Ba4PdSeI2 (P2/m), neutral Ba vacancy (next to 3 I, 1 Pd and 2 Se), 32-atom cell, from the pure elements | GGA-PBEsol | formation energy: 1.28 eV
Y4GeBiSe2 (P2/m, no. 10), neutral carbon interstitial, pure-element reservoirs, 32-atom supercell | mBEEF (remark: doubtful: it includes the strain energy of another functional's geometry) | formation energy: 2.08 eV
SrAs (Immm, no. 71), neutral arsenic vacancy, Sr-rich limit, 32-atom supercell | GGA-PBEsol | formation energy: -0.40 eV
BePbZn6S8 (Cm, no. 8), neutral sulfur vacancy (site 2 of 8), pure-element reservoirs, 32-atom supercell | r²SCAN | formation energy: 3.70 eV
Ca2NiSn2 (C2/m, no. 12), neutral nickel antisite on the tin site (9-fold site), pure-element reservoirs, 30-atom supercell | PET-OMat-S (machine-learned potential) | formation energy: 1.54 eV
Mn2PtNi5 (Pbam, no. 55), neutral manganese vacancy, pure-element reservoirs, 32-atom supercell | r²SCAN | formation energy: 2.93 eV
Sc4O5 (I4/m, no. 87), neutral oxygen vacancy (5-fold site), Sc-rich limit, 36-atom supercell | MACE-MPA-0 (machine-learned potential) | formation energy: 0.36 eV
Ni6AuCu2Sn3 (I4/mmm, no. 139), neutral tin antisite on the copper site, pure-element reservoirs, 24-atom supercell | HSE06 (remark: doubtful: it includes the strain energy of another functional's geometry) | formation energy: 0.49 eV
Ti2Al5 (P-1, no. 2), neutral aluminum antisite on the titanium site, Al-rich limit, 28-atom supercell | HSE06 (remark: doubtful: it includes the strain energy of another functional's geometry) | formation energy: -0.49 eV
Sc5As3 (P6_3/mcm, no. 193), neutral native arsenic interstitial, As-rich limit, 32-atom supercell | r²SCAN | formation energy: -1.53 eV
La2Ir3PdSi4 (P-4m2, no. 115), neutral silicon vacancy (site 1 of 3), pure-element reservoirs, 30-atom supercell | GGA-PBEsol | formation energy: 2.74 eV
Ni6AuZn5 (P2/m), neutral Zn vacancy (next to 8 Ni and 4 Zn), 24-atom cell, from the pure elements | SevenNet-l3i5 (machine-learned potential) | formation energy: 1.85 eV
SrIn6Ga2 (P4/mmm), neutral C interstitial, 36-atom cell, from the pure elements | r2SCAN+D3(BJ) (remark: doubtful: it includes the strain energy of another functional's geometry) | formation energy: 2.51 eV
Ca2Pt3CuGa4 (P-4m2, no. 115), neutral calcium antisite on the platinum site (4-fold site), pure-element reservoirs, 30-atom supercell | HSE06 (remark: doubtful: it includes the strain energy of another functional's geometry) | formation energy: 2.98 eV
La5Sb3Br (P6_3/mcm, no. 193), neutral antimony vacancy, pure-element reservoirs, 36-atom supercell | HSE06 (remark: doubtful: it includes the strain energy of another functional's geometry) | formation energy: 4.43 eV
Al7P5As2 (R3m, no. 160), neutral aluminum vacancy (site 5 of 7), pure-element reservoirs, 56-atom supercell | GGA-PBEsol | formation energy: 4.91 eV
MoPt2SiGe2 (Pmc2_1, no. 26), neutral carbon interstitial, pure-element reservoirs, 24-atom supercell | GGA-PBEsol | formation energy: 2.29 eV
InAl2BN4 (P-42m, no. 111), neutral aluminum antisite on the indium site, pure-element reservoirs, 32-atom supercell | PBEsol+D3 (remark: doubtful: it includes the strain energy of another functional's geometry) | formation energy: -3.58 eV
SnGeS2Se2 (P3m1, no. 156), neutral selenium antisite on the sulfur site (next to 3 Ge), pure-element reservoirs, 24-atom supercell | PET-OMAD-S+D3(BJ) (machine-learned potential) | formation energy: 0.25 eV
Sc2Rh5AlB2 (P4/mbm, no. 127), neutral rhodium vacancy (4-fold site), pure-element reservoirs, 40-atom supercell | GGA-PBEsol | formation energy: 2.83 eV
InGa3TeSe3 (P1), neutral Ga vacancy (site 5 of 6), 32-atom cell, from the pure elements | HSE06+D3(BJ) (remark: doubtful: it includes the strain energy of another functional's geometry) | formation energy: 2.88 eV
TiAu9 (C2/m, no. 12), neutral titanium antisite on the gold site (site 2 of 5), Au-rich limit, 30-atom supercell | MACE-MPA-0 (machine-learned potential) | formation energy: 0.16 eV
BaCaZnSb2 (Cmc2_1, no. 36), neutral zinc antisite on the calcium site, pure-element reservoirs, 30-atom supercell | HSE06 (remark: doubtful: it includes the strain energy of another functional's geometry) | formation energy: 2.52 eV
Sc2BiTe (R3m), neutral C interstitial, 28-atom cell, from the pure elements | MACE-MPA-0 (machine-learned potential) | formation energy: 1.57 eV